Calculated properties

[HSE06] zinc-blende SiGe [F-43m], interstitial C, an ordered alloy, charge +1, spin 1/2, about C2v symmetry, nucleus: Si with 4 Ge at 2.33 to 2.41 Å, 3.49 Å from the atom with the most spin, mean of 2 alike (remark: sensitive to the k-mesh; rough, as it's sensitive to the k-mesh; the isotropic part lacks core polarization): eigenvalue of A(²⁹Si) closest to zero = -26.3 MHz, ²⁹Si principal hyperfine coupling constant (intermediate in magnitude) = -26.7 MHz, ²⁹Si HF tensor principal value Aii (largest in magnitude) = -40.5 MHz
[HSE06] quartz (SiO2) [P3221, no. 154], nitrogen interstitial defect (N_i), charge -2, spin 1/2, about C1 symmetry, nucleus: Si with 4 O at 1.58 to 1.63 Å, 4.13 Å from the atom with the most spin (remark: this charge is never the stable one; the isotropic part lacks core polarization): eigenvalue of A(²⁹Si) closest to zero = 0.92 MHz, ²⁹Si principal hyperfine coupling constant (intermediate in magnitude) = 1.32 MHz, ²⁹Si HF tensor principal value Aii (largest in magnitude) = 1.38 MHz
[HSE06] diamond cubic Si, gold at a substitutional site (Au_Si), charge +1, spin 1, about Cs symmetry, nucleus: Si with 3 Si at 2.33 to 2.38 Å and 1 Au at 2.44 Å, 2.44 Å from the atom with the most spin, mean of 2 alike (remark: the ground state is unsure; the isotropic part lacks core polarization): eigenvalue of A(²⁹Si) closest to zero = -17.6 MHz, ²⁹Si principal hyperfine coupling constant (intermediate in magnitude) = -18.8 MHz, ²⁹Si HF tensor principal value Aii (largest in magnitude) = -59.7 MHz
[HSE06] 4H-SiC [P63mc, no. 186], boron interstitial defect (B_i), 4H polytype, charge +2, spin 1/2, about C3v symmetry, nucleus: Si with 4 C at 1.88 to 1.91 Å, 3.93 Å from the atom with the most spin, mean of 3 alike (remark: the isotropic part lacks core polarization): eigenvalue of A(²⁹Si) closest to zero = -6.32 MHz, ²⁹Si principal hyperfine coupling constant (intermediate in magnitude) = -6.52 MHz, ²⁹Si HF tensor principal value Aii (largest in magnitude) = -7.53 MHz
[HSE06] β-Si3N4 [P63/m, no. 176], tantalum interstitial defect (Ta_i), charge 0, spin 1/2, about S6 symmetry, nucleus: Si with 4 N at 1.73 to 1.74 Å, 5.36 Å from the atom with the most spin, mean of 6 alike (remark: the isotropic part lacks core polarization): eigenvalue of A(²⁹Si) closest to zero = -0.35 MHz, ²⁹Si principal hyperfine coupling constant (intermediate in magnitude) = -0.38 MHz, ²⁹Si HF tensor principal value Aii (largest in magnitude) = -0.63 MHz
[HSE06] sinoite (Si2N2O), titanium on the silicon site (Ti_Si), charge -2, spin 1, about C1 symmetry, nucleus: Si with 1 O at 1.64 Å and 3 N at 1.65 to 1.75 Å, 3.07 Å from the atom with the most spin (remark: this charge is never the stable one; the ground state is unsure; the isotropic part lacks core polarization): eigenvalue of A(²⁹Si) closest to zero = -22.6 MHz, ²⁹Si principal hyperfine coupling constant (intermediate in magnitude) = -23.1 MHz, ²⁹Si HF tensor principal value Aii (largest in magnitude) = -25.3 MHz